Simulation summary

Compound & Space group & Theory & First-neighbor distance r(Hf–Se) [Å] & First-neighbor distance r(Ag–Se) [Å] & First-neighbor distance r(Na–Se) [Å] \\
\hline
cubic NaAg$_{3}$HfSe$_{4}$ & #215 & r²SCAN+rVV10 & 2.54 & 2.66 & 2.88 \\